## tetragonal La₂PtCuC (#123), on the lattice of La2CoCuC
optB88-vdW results
DOS near E_F (about ±0.2 eV): 0.728 states/eV per atom

## tetragonal HfTaRh₆ (#123)
r2SCAN+SOC results
DOS near E_F (about ±0.2 eV): 0.598 states/eV per atom

## TaNb2Ga (P4/mmm)
r²SCAN results
DOS near E_F (about ±0.2 eV): 0.472 states/eV per atom
mean Fermi speed: 3.817 10⁵ m/s
orientationally averaged unscreened plasma frequency: 3.764 eV
ab-plane unscreened plasma frequency: 3.523 eV
c-axis unscreened plasma energy: 4.204 eV
orientationally averaged ρλ figure of merit: 17.55 10⁻¹⁶ Ω m²

## Cu2CdSnS2Te2 (Fmm2)
LDA results
DOS near E_F (about ±0.2 eV): 0.095 states/eV per atom

## full-Heusler LiIrGa₂
HSE results
DOS near E_F (about ±0.2 eV): 0.300 states/eV per atom
mean Fermi speed: 10.16 10⁵ m/s

## gray antimony (Sb), +1% biaxial strain in the (11-20) plane
LDA results
remark: doubtful: the k-mesh, or the interpolation on it, may be too coarse
DOS near E_F (about ±0.2 eV): 0.076 states/eV per atom

## tetragonal SrCa₂Au₃ (#123), on the lattice of SrCa2Zn3
r²SCAN results
DOS near E_F (about ±0.2 eV): 0.695 states/eV per atom
orientationally averaged unscreened plasma frequency: 5.766 eV
ab-plane unscreened plasma frequency: 6.005 eV
c-axis unscreened plasma energy: 5.253 eV
orientationally averaged ρλ figure of merit: 10.95 10⁻¹⁶ Ω m²
product of resistivity and electron mean free path in the ab plane: 10.30 10⁻¹⁶ Ω m²

## MgTiPtCu (F-43m)
HSE results
DOS near E_F (about ±0.2 eV): 0.606 states/eV per atom
mean Fermi speed: 4.126 10⁵ m/s
VRH shear modulus G: 52.53 GPa
Hill Young's modulus E_H: 140.1 GPa
stiffness matrix element C11: 175.1 GPa
stiffness matrix element C12: 122.2 GPa

## tetragonal Nb₂Cu (#129), on the lattice of Nb2Au
r²SCAN results
DOS near E_F (about ±0.2 eV): 0.785 states/eV per atom
orientationally averaged unscreened plasma frequency: 4.534 eV
ab-plane unscreened plasma frequency: 4.811 eV
c-axis unscreened plasma energy: 3.923 eV
orientationally averaged ρλ figure of merit: 10.95 10⁻¹⁶ Ω m²
product of resistivity and electron mean free path in the ab plane: 9.376 10⁻¹⁶ Ω m²

## tetragonal VNb₂CN₂ (#139)
r2SCAN+D3(BJ)+SOC results
DOS near E_F (about ±0.2 eV): 0.496 states/eV per atom

## cubic IrRhZnGa (#216), +3% biaxial strain in the (110) plane, other dimensions held
r²SCAN results
DOS near E_F (about ±0.2 eV): 0.258 states/eV per atom
mean Fermi speed: 8.859 10⁵ m/s
E_strained − E_unstrained: 35.61 meV per atom
direction-averaged in-plane stress σ_ip (positive for tension): 12.96 GPa

## HfZrCo2Zn (Imm2), +2.25% uniaxial strain along [010]
GGA-PBEsol results
DOS near E_F (about ±0.2 eV): 0.908 states/eV per atom
E_strained − E_unstrained: 4.806 meV per atom
uniaxial stress (tension positive): 4.221 GPa